{"formula": "VBAsO", "sg": "P4/nmm", "xc": "SCAN", "remark": "doubtful: it includes the strain energy of another functional's geometry", "E_form [eV/atom]": -0.6}
{"formula": "TaVSSe3", "sg": "#156", "xc": "rev-vdW-DF2", "E_form [eV/atom]": -0.8}
{"formula": "SbGaF6", "sg": "R-3", "xc": "HSE06", "remark": "doubtful: it includes the strain energy of another functional's geometry", "E_form [eV/atom]": -2.5}
{"formula": "PbMnZnF6", "sg": "#149", "xc": "WC", "E_form [eV/atom]": -2.2}
{"formula": "Ag2CuSn2", "sg": "I4/mmm", "xc": "HSE06", "E_form [eV/atom]": 0.1}
{"formula": "Mn2Ga2AlIn", "sg": "#8", "xc": "PBEsol", "E_form [eV/atom]": -0.1}
{"formula": "TiNb2Ru4Al", "sg": "#160", "case": "R3m ordering, 25% unlike pairs", "xc": "SG4", "remark": "doubtful: it includes the strain energy of another functional's geometry", "E_form [eV/atom]": -0.5}
{"formula": "NaInAsH", "sg": "#186", "xc": "AM05", "remark": "doubtful: it includes the strain energy of another functional's geometry", "E_form [eV/atom]": -0.3}